LaIrI in #129
functional: r2SCAN
E_f: -1.09 eV/atom

Ra3Cd2O3S2 in #160
functional: r2SCAN+rVV10
E_f: -1.96 eV/atom